{"compound": "Zr2MnRh", "space_group": "P4/mmm, No. 123", "system": "(110)-oriented surface, 6.8 Å slab", "method": "HSE06", "spin polarization near the Fermi level [%]": -35.17, "largest single-site spin moment (m_max) [μ_B]": 3.762}